Computed values

- CuLaO6Ti2 [P4/mmm]: LDA lowest Γ-point phonon frequency excluding acoustic modes (imaginary reported as negative) -132.1 cm-1